Simulation summary

r²SCAN+rVV10 predicts that the reaction O-H* + SiMe3Cl → O-SiMe2Cl* + CH4 (first ligand exchange) on amorphous SiO2 with 4.1 OH per nm² (1.45 nm² cell) (remark: not checked against measurements; one patch of a glass that a learned potential made) has an E<sub>ads</sub> before reaction (negative = bound) of -0.83 eV, a net reaction energy including product desorption, from separated reactants to separated products of -1.74 eV, a reaction energy excluding product desorption (separated reactants to adsorbed products) of -1.93 eV and an energy of desorption of the gaseous product of 0.19 eV.
rev-vdW-DF2//r²SCAN+rVV10 predicts that the etch step SF6(g) → 2 F (each on 2 Cu) + SF4 (on 1 Cu), where the SF4 is held only through its F, with no bond from its S to the surface (SF6 breaking its S-F bond) on Cu (110) surface, no adsorbates (1.08 nm² cell) (remark: not checked against measurements) has an E<sub>ads</sub> before reaction (negative = bound) of -0.17 eV and a reaction energy from the separated reactants to the product of -2.96 eV.
HSE06-D3(BJ)//r²SCAN+rVV10 gives the reaction Ge2H6(g) + Cl* → GeH3* + GeH3Cl(g) (exchange with a surface group; the two bonds swap partners) at a surface Ge atom next to Ge on Cl/Si(001)-(2×1) (2.36 nm² cell) (remark: not checked against measurements) an E<sub>ads</sub> before reaction (negative = bound) of -0.31 eV, a net reaction energy including product desorption, from separated reactants to separated products of -0.39 eV and a reaction energy excluding product desorption (separated reactants to adsorbed products) of -0.36 eV.
rev-vdW-DF2//r²SCAN+rVV10 gives the etch step HBr(g) → Br (on 1 Mo) + H (on 2 Mo) (HBr splitting its H-Br bond, starting over Mo and S) on monolayer MoS2, with one top S in 16 missing (1.40 nm² cell) (remark: not checked against measurements) an E<sub>ads</sub> before reaction (negative = bound) of -0.26 eV and a reaction energy from the separated reactants to the product of -0.23 eV.
r²SCAN+rVV10 gives the reaction Zn(CH3)2(g) + H* → ZnCH3* + CH4(g) (exchange with a surface group; the molecule's C atom bonds to the surface group's H atom, and the rest of the molecule stays on the surface) at a surface P atom on InP(001)-2×2:H (one H on each dimer, 1.39 nm² cell) (remark: not checked against measurements) an E<sub>ads</sub> before reaction (negative = bound) of -0.63 eV, a net reaction energy including product desorption, from separated reactants to separated products of -1.18 eV, a reaction energy excluding product desorption (separated reactants to adsorbed products) of -1.41 eV and an energy of desorption of the gaseous product of 0.23 eV.
r²SCAN+rVV10 gives the reaction SiMe3(NMe2) → SiMe3* + NMe2* (dissociative adsorption) on bare monoclinic ZrO2(-111) (1.33 nm² cell) (remark: not checked against measurements) an E<sub>ads</sub> before reaction (negative = bound) of -1.34 eV, a reaction energy relative to the separated reactants of -0.98 eV and an energy change from the separated reactants to the product, at the best site located of -1.82 eV.
HSE06-D3(BJ)//r²SCAN+rVV10 with a CCSD(T) cluster correction gives the etch step (*Si)3Si• + CH3Cl(g) → (*Si)3SiCl + CH3(g) (the dangling bond taking Cl from CH3Cl) on Si(111), with one F on each top Si atom (1.15 nm² cell) (remark: not checked against measurements) an E<sub>ads</sub> before reaction (negative = bound) of -0.30 eV, a reaction energy ΔE = E(separated products) − E(separated reactants) of -0.47 eV, an E(adsorbed products) − E(separated reactants) of -0.57 eV and a ΔE<sub>des</sub> of the gaseous product of 0.09 eV.
r²SCAN+rVV10 gives the etch step *Ga + *NH2 + HF(g) → *Ga-F + NH3(g) (HF turning NH2 into NH3) on GaN (0001) face bearing NH<sub>3</sub> on one in four first-layer Ga atoms and NH<sub>2</sub> on all the others (1.05 nm² cell) (remark: not checked against measurements; the polar slab has an unscreened field) an E<sub>ads</sub> before reaction (negative = bound) of -0.53 eV, a reaction energy ΔE = E(separated products) − E(separated reactants) of -1.29 eV, a minimum ΔE<sub>rxn</sub> over the sites sampled (separated reactants → separated products) of -1.29 eV and an E(adsorbed products) − E(separated reactants) of -0.21 eV.
HSE06-D3(BJ)//r²SCAN+rVV10 predicts that the reaction SiH3(g) + Cl* → SiH3Cl(g) (abstraction by a radical) at a surface Ge atom on chlorine-terminated Ge(111) surface (1.25 nm² cell) (remark: not checked against measurements) has an E<sub>ads</sub> before reaction (negative = bound) of -0.20 eV and a net reaction energy including product desorption, from separated reactants to separated products of -1.04 eV.
HSE06-D3(BJ)//r²SCAN+rVV10 predicts that the reaction N-H* + SiH3(NiPr2) → N-SiH2(NiPr2)* + H2 (first ligand exchange) on β-phase Si<sub>3</sub>N<sub>4</sub>(0001) at coverages of 6.0 NH<sub>2</sub> nm⁻² and 6.0 NH nm⁻² (1.50 nm² cell) (remark: not checked against measurements) has an adsorption energy E<sub>ads</sub> of the reactant (negative = exothermic) of -0.61 eV, a reaction energy after byproduct desorption, relative to the separated reactants of -1.00 eV, a net energy change from isolated reactants to isolated products at the most favorable site examined of -1.05 eV, an energy change on going from infinitely separated reactants to surface-bound products, before any desorb of -1.09 eV and a volatile by-product desorption energy of 0.09 eV.
RPBE//r²SCAN+rVV10 predicts that the reaction SiCl4 → SiCl3* + Cl* (dissociative adsorption) on uncovered Mo(110) surface (1.12 nm² cell) (remark: not checked against measurements) has an E<sub>ads</sub> before reaction (negative = bound) of 0.54 eV and an energy change from the separated reactants to the product, at the best site located of -2.01 eV.
RPBE//r²SCAN+rVV10 predicts that the etch step HF(g) → F (on 3 Re) + H (on 3 Re) (HF breaking its H-F bond) on Re (0001) surface, no adsorbates (1.05 nm² cell) (remark: not checked against measurements) has an E<sub>ads</sub> before reaction (negative = bound) of 0.05 eV and a reaction energy from the separated reactants to the product of -0.68 eV.
rev-vdW-DF2//r²SCAN+rVV10 gives the reaction SiH4(g) → SiH3* + H* (dissociative adsorption; SiH3 goes to the As atom and H to the Ga atom) at the two atoms of one dimer (bare Ga and bare As) on clean GaAs(001)-c(4×4)α (the dimer is the middle one of its block, 1.28 nm² cell) (remark: not checked against measurements) an E<sub>ads</sub> before reaction (negative = bound) of -0.27 eV and a reaction energy relative to the separated reactants of -0.34 eV.
r²SCAN+rVV10 gives the reaction O-H* + Hf(NEt2)4 → O-Hf(NEt2)3* + HNEt2 (first ligand exchange) on hydroxylated α-Al2O3(0001), with 15.3 bridging OH per nm² (1.37 nm² cell) (remark: not checked against measurements) an E<sub>ads</sub> before reaction (negative = bound) of -1.21 eV, a reaction energy for the lowest-energy site found, between separated reactants and separated products of -1.99 eV and a reaction energy excluding product desorption (separated reactants to adsorbed products) of -0.52 eV.
r²SCAN+rVV10 predicts that the reaction AlCl3(g) + H* → AlCl2* + HCl(g) (exchange with a surface group; the molecule's Cl atom bonds to the surface group's H atom, and the rest of the molecule stays on the surface) at a surface Al atom on H-covered AlN(0001) (H on three top atoms in four, 1.00 nm² cell) (remark: not checked against measurements) has an E<sub>ads</sub> before reaction (negative = bound) of -3.11 eV, a net reaction energy including product desorption, from separated reactants to separated products of -0.39 eV, a reaction energy excluding product desorption (separated reactants to adsorbed products) of -0.73 eV and an energy of desorption of the gaseous product of 0.34 eV.
RPBE//r²SCAN+rVV10 predicts that the ligand transfer F* + HCl → Cl* + HF, which hands Cl to a top Al atom (originally bonded to 5 F) on α-AlF<sub>3</sub>(11-20) slab (1.39 nm² cell) (remark: not checked against measurements) has an E<sub>ads</sub> before reaction (negative = bound) of -0.25 eV, a reaction energy ΔE = E(separated products) − E(separated reactants) of 0.37 eV, an E(adsorbed products) − E(separated reactants) of -0.28 eV and a ΔE<sub>des</sub> of the gaseous product of 0.66 eV.